Calculated properties

| compound | space group | method | remark | ΔH$_f$ [eV atom⁻¹] |
|---|---|---|---|---|
| Ru$_6$SiZn | P4/mmm | r²SCAN | - | 0.02 |
| Al$_4$Bi$_3$Ga$_2$P$_3$ | P$\bar{4}$m2 | r2SCAN+D4 | - | -0.18 |
| TiAuIn | F-43m | HSE06 | doubtful: it includes the strain energy of another functional's geometry | -0.29 |
| ordered K$_{0.5}$Na$_{0.5}$SnBi | P4mm | PET-MAD-S 1.6 (machine-learned potential) | - | -0.19 |
| NbSnSSe3 | P3m1 | optB88-vdW | - | -0.48 |
| Ir$_2$RuW | Cmcm | BLYP | doubtful: it includes the strain energy of another functional's geometry | -0.25 |
| GaSbSi | P$\bar{3}$m1 | SevenNet-l3i5 (machine-learned potential) | - | 0.02 |
| Ag$_4$ScTi$_3$ | I4mm | AM05 | doubtful: it includes the strain energy of another functional's geometry | -0.07 |